Within B3LYP-D4/C-PCM, the intermediate in the aqueous cleavage of the Si-C bond of Si(OH)3-CH2SiH3 (a cluster model of SiC or SiCO) by OH⁻ (6 further explicit waters, etchant at 1 mol/L, associative path; at this point: adduct) is found to have a Si-C distance (bond to the leaving group) of 1.894 Å.
Within r²SCAN, an ordered alloy with Al on 1 of 4 Ga sites in GaN (P63mc) (wurtzite structure, neutral Ga3AlN4 cell of symmetry P3m1, Al fills whole (0001) planes, in shear on (10-10) along [-12-10], other stresses relaxed) is found to have a strain energy (at 1.4% shear strain) of 0.8 meV/atom, a strain energy (at 3.5% shear strain) of 5.0 meV/atom, a strain energy (at 7% shear strain) of 20.1 meV/atom, a strain energy (at 10.5% shear strain) of 44.5 meV/atom, a strain energy (at 14% shear strain) of 77.3 meV/atom and a strain energy (at 17.5% shear strain) of 117.3 meV/atom.
An O atom (bonded to 1 In, 1 Ga and 1 Zn; 2.63 Å from the defect) at an O vacancy holding one H (charge +1; as H on metal; the missing O was bonded to 1 In, 2 Ga and 1 Zn; nearest metals Ga at 1.8 Å, Zn at 2.0 Å, Ga at 2.3 Å, In at 2.6 Å and In at 3.3 Å) in amorphous oxide with a metal composition of In:Ga:Zn = 2:1:3 was studied in LAK on r2SCAN geometries (remark: such values missed their lab check; a learned potential made the glass; the sign means little, as η is near 1), where its quadrupole coupling C_Q of ¹⁷O equals -4.62 MHz.
cyclo[C(CH3)CH2CH2CH2CH] adsorbed on Si-terminated ZrSi2(021) (axes c < a < b) was studied in rev-vdW-DF2 (remark: this method missed its lab check on binding energies), where its harmonic free energy of adsorption at 10 Pa (200 °C) equals 0.30 eV, its harmonic free energy of adsorption at 10 Pa (300 °C) equals 0.58 eV and its harmonic free energy of adsorption at 10 Pa (400 °C) equals 0.86 eV.
a pair of neutral Cl and Ge atoms in vacuum (stationary Cl atom bombarded by Ge at the stated lab energy, classical treatment, repulsive wall only, lowest state found) was studied in scalar-relativistic r2SCAN (remark: not checked against measurements), where its nuclear stopping cross section (at 305 eV) equals 473 eV Å², its nuclear stopping cross section (at 915 eV) equals 818 eV Å², its nuclear stopping cross section (at 3049 eV) equals 1390 eV Å² and its nuclear stopping cross section (at 9146 eV) equals 1990 eV Å².
the dissociation of Al(iPr-AMD)(C2H5)* into Al(C2H5)* and iPr-AMD* on the Al/Co-terminated CoAl(110) surface (iPr-amd: N,N'-diisopropylacetamidinate) was studied in harmonic transition-state theory on optB88-vdW//rev-vdW-DF2 (remark: the same calculation in rev-vdW-DF2 missed its lab check on barriers), where its log10 of the forward rate constant in s⁻¹ (200 °C) equals 4.9, its log10 of the forward rate constant in s⁻¹ (300 °C) equals 6.0, its log10 of the forward rate constant in s⁻¹ (400 °C) equals 6.7 and its log10 of the backward rate constant in s⁻¹ (300 °C, per site at unit coverages) equals 7.4.
Within LAK on r2SCAN geometries, an O atom (bonded to 4 In at 2.07 to 2.33 Å) in amorphous In-Ga-Zn oxide (In:Ga:Zn = 2:3:1) (defect-free, quenched sample 1) (remark: such values missed their lab check; a learned potential made the glass) is found to have a quadrupole coupling C_Q of ¹⁷O of -2.14 MHz.
Within r2SCAN on PBEsol geometries, randomly placed Si atoms on W sites in WC (P-6m2) (12% of W sites, equivalent to 5.9 per 100 total lattice sites) (remark: some light atoms bonded to each other) is found to have a rough share of the projected density of states at the Fermi level (on W) of 82 %, a rough share of the projected density of states at the Fermi level (on C) of 18 % and a rough share of the projected density of states at the Fermi level (on Si) of 1 %.
Within r²SCAN, an O atom (bonded to 1 In and 2 Ga; 2.89 Å from the defect) at interstitial H (charge -1; as a hydroxyl; nearest metals Ga at 2.5 Å, Zn at 2.7 Å, In at 3.0 Å, In at 3.2 Å and Zn at 3.6 Å) in non-crystalline InGaZnO4 (remark: such values missed their lab check; a learned potential made the glass; metals trap two of the electrons, and in HSE06 such forms are almost never as stable as charge +1; includes a lasting rearrangement of the glass) is found to have a quadrupole coupling C_Q of ¹⁷O of 5.03 MHz and a field-gradient asymmetry η of 0.12.
diamond-cubic Ge (Fd-3m) with 3.12% of its atoms replaced by C (1.4×10²¹ cm⁻³) (periodic neutral impurities, r2SCAN lattice of the undoped host, spin-orbit coupling neglected, conduction band minimum taken at the L point) was studied in HSE06 on r2SCAN geometries (remark: not checked against measurements), where its shift on doping of the lowest level into which the conduction band edge splits equals -0.463 eV, its spectral weight of the lowest level into which the conduction band edge splits equals 22 %, its shift on doping of the second-lowest level into which the conduction band edge splits equals -0.063 eV and its spectral weight of the second-lowest level into which the conduction band edge splits equals 69 %.
La2CuGe6 (Amm2) (r2SCAN-relaxed structure, b < a < c) was studied in LAK + Boltzmann transport with a constant relaxation time (remark: the same calculation in r2SCAN missed its lab check on Hall coefficients for a constant mean free path; so anisotropic that a polycrystal's value can lie far from the mean), where its ordinary weak-field Hall coefficient at 295 K (negative if electron-like) (field along a) equals 5.16 ×10⁻¹⁰ m³/C, its ordinary weak-field Hall coefficient at 295 K (negative if electron-like) (field along b) equals 11.2 ×10⁻¹⁰ m³/C, its ordinary weak-field Hall coefficient at 295 K (negative if electron-like) (field along c) equals 2.71 ×10⁻¹⁰ m³/C and its ordinary weak-field Hall coefficient at 295 K (negative if electron-like) (averaged over directions) equals 6.34 ×10⁻¹⁰ m³/C.
the reaction Ir(EtCp)(chd)* → Ir(EtCp)* + chd* on Ir(111) (chd: 1,3-cyclohexadiene) was studied in RPBE//rev-vdW-DF2 (remark: the path may rise further; only an estimate, as no saddle converged), where its energy of the transition state relative to the gas-phase reactant equals 1.44 eV.